First-principles data

| Compound | Space group | Functional | Resistivity times mean free path, ρλ (mean over directions) [10⁻¹⁶ Ω m²] | Resistivity times mean free path, ρλ (in the basal plane) [10⁻¹⁶ Ω m²] | Resistivity times mean free path, ρλ (along c) [10⁻¹⁶ Ω m²] | Poisson's ratio (Hill average) | Longitudinal speed of sound in a polycrystal [km/s] | Transverse speed of sound in a polycrystal [km/s] |
|---|---|---|---|---|---|---|---|---|
| ZrPtSi2 | R-3m | DFT (PBEsol) | 22.14 | 23.74 | 19.50 | 0.335 | 5.228 | 2.607 |